According to hybrid DFT (HSE06), BaMgOS [No. 186] has an elastic Debye temperature of 303.4 K.
At the optB88-vdW level, TaHfVN3 [No. 174] shows a density of states within about 0.2 eV of the Fermi level of 0.355 states/eV per atom.
At the r²SCAN+rVV10 level, Ba3Sb2O8 [No. 166] ((0001) plane strained biaxially by -2.4%) shows a computed band gap of 3.66 eV.
According to PET-MAD-S 1.6 (machine-learned potential), Rb2HgF5 [P4/mmm] has an elastic constant C44 of 1.70 GPa and a Poisson's ratio (Hill average) of 0.364.
At the WC level, BeCd3Se4 [P-43m] shows a computed band gap of 1.01 eV.
At the DFT-LDA level, omega-phase Nb shows a lowest optical phonon at the zone centre (negative if imaginary) of -179.4 cm⁻¹.
At the PET-MAD-S 1.6 (machine-learned potential) level, WIr2Si2 [No. 164] (remark: doubtful: it relaxed to a cell whose proportions differ from the given one's by over 8%) shows an energy of formation of -0.22 eV/atom.
According to DFT (PBEsol), ordered AlP0.4As0.2Sb0.4 [No. 160] (in the unit cell of Ga5P2AsSb2) (remark: without LO-TO splitting) has a top optical phonon of 440 cm-1.
At the DFT (PBEsol) level, K2NiF4-type Sr2CrO4 shows an energy of formation of -2.63 eV/atom.
According to DFT (r2SCAN), α-V2O5 ((001) plane strained biaxially by +0.5%) has an energy relative to the unstrained cell of 0.557 meV/atom and a mean in-plane stress, positive in tension of 1.412 GPa.
At the AM05 level, Hf2BiN [No. 194] shows a density of states within about 0.2 eV of the Fermi level of 0.517 states/eV per atom.
At the DFT-LDA level, Cu2HgSiSe4 [I-42m] (remark: without LO-TO splitting) shows a top optical phonon of 408 cm-1.